{"formula": "gas-phase dissociative ionization e⁻ + Pt(CO)2(CNMe) → Pt(CO)(CNMe)⁺ + CO + 2 e⁻", "case": "CNMe: methyl isocyanide", "xc": "PBE0-D3(BJ)//ωB97X-D3(BJ)", "remark": "not checked against measurements", "thermodynamic threshold energy at 0 K [eV]": 8.91}